{"compound": "SrB3O5F", "space_group": "P21", "method": "r2SCAN", "modulus of rigidity [GPa]": 89, "Young modulus [GPa]": 215}
{"compound": "CsAlGeO4", "space_group": "P21, monoclinic", "method": "r2SCAN0", "theoretical VBM–CBM gap [eV]": 6.78}
{"compound": "NaSnB3", "space_group": "R-3m, rhombohedral", "method": "r2SCAN", "theoretical VBM–CBM gap [eV]": 2.52}
{"compound": "Ta3VP4(001) surface", "space_group": "Pmm2, orthorhombic", "method": "r2SCAN", "surface energy γ [J/m^2]": 2.10}
{"compound": "V2W3Bi", "space_group": "I4/mmm, tetragonal", "method": "r2SCAN", "max. atomic moment [μ_B]": 1.30, "volume magnetization μ0M [T]": 0.14, "Fermi-level spin polarization magnitude [%]": 16, "magnetic energy difference ΔE = E_other − EFM (lowest-energy other order) [meV per magnetic atom]": 9}
{"compound": "U4N7", "space_group": "Fd-3m, cubic", "method": "r2SCAN+rVV10", "mean atomic volume [A^3/atom]": 13.5}
{"compound": "Pt2BP7F24", "space_group": "Pm", "system": "(101) surface", "method": "r2SCAN+rVV10", "surface energy γ [J/m^2]": 0.11}
{"compound": "Ac3Cu4Si4", "space_group": "I4/mmm", "method": "r2SCAN", "mean atomic volume [A^3/atom]": 20.7}
{"compound": "NiRh2Pt2", "space_group": "I4/mmm, tetragonal", "method": "r2SCAN", "enthalpy of formation [eV atom⁻¹]": -0.07}
{"compound": "Hf3ReOs2N", "space_group": "Fd-3m, cubic", "method": "r2SCAN", "magnetic moment [μB per atom]": 0.00}
{"compound": "LiMgHf2B6", "space_group": "P21/m, monoclinic", "method": "r2SCAN", "mean atomic volume [A^3/atom]": 11.0}
{"compound": "MgSi(BO3)2", "space_group": "R-3, rhombohedral", "system": "element: O", "method": "r2SCAN-L", "variation of the mean oxygen-17 nuclear shielding with relative volume [ppm per %]": -0.97, "largest ¹⁷O shielding span Ω [ppm]": 131}
{"compound": "Ti2Os(01-11) surface", "space_group": "P-3m1, trigonal", "method": "r2SCAN", "work function Φ [eV]": 4.50}
{"compound": "Ac2O3", "space_group": "Ia-3", "system": "(110) surface", "method": "r2SCAN+rVV10", "surface energy γ [J/m^2]": 1.00}
{"compound": "CuAlSi2P4(010) surface", "space_group": "Pc, monoclinic", "system": "slab: large", "method": "the study of adsorption in HSE06+D4 (starting from r2SCAN's structures)", "ΔE_H* (HSE06+D4) [eV]": -0.34}
{"compound": "Cs2HfS4", "space_group": "Cmcm, orthorhombic", "method": "r2SCAN+rVV10", "enthalpy of formation [eV atom⁻¹]": -1.52}
{"compound": "GdBi4CrGe6Te15", "space_group": "P3, trigonal", "method": "r2SCAN+rVV10", "remark": "the magnetic order is undecided", "max. atomic moment [μ_B]": 7.04, "volume magnetization μ0M [T]": 0.14, "magnetic energy difference ΔE = E_other − EFM (lowest-energy other order) [meV per magnetic atom]": 0.0}
{"compound": "Ag4HgCdGe2S8", "space_group": "P-4, tetragonal", "method": "r2SCAN", "theoretical VBM–CBM gap [eV]": 1.04}
{"compound": "CdAs2O6", "space_group": "P-31m", "system": "(0001) surface", "method": "r2SCAN", "surface energy γ [J/m^2]": 1.03}
{"compound": "Ti2AgCd", "space_group": "P4mm", "method": "r2SCAN", "modulus of rigidity [GPa]": 42, "Young modulus [GPa]": 112}
{"compound": "PtTi2O6", "space_group": "Pnma, orthorhombic", "method": "r2SCAN+U", "magnetic moment [μB per atom]": 0.00}
{"compound": "LiAlSi2C3", "space_group": "P63/mmc, hexagonal", "method": "r2SCAN", "enthalpy of formation [eV atom⁻¹]": -0.11}
{"compound": "Zr15WO9N16", "space_group": "R3", "method": "r2SCAN", "mean atomic volume [A^3/atom]": 13.0}
{"compound": "MgRuSi", "space_group": "P4/nmm, tetragonal", "method": "r2SCAN", "modulus of rigidity [GPa]": 56, "Young modulus [GPa]": 143}